Computed values

an extra Mg atom in amorphous W50Si20N30, relaxed from the largest voids, mean over sites; r2SCAN (remark: a learned potential made the glass); q_Bader(Mg) at the energy minimum 1.66 e; V_Bader(Mg) at the energy minimum 4.9 Å^3; magnetic moment of Mg at rest 0 μB; dNN of Mg at its relaxed site 2.13 angstrom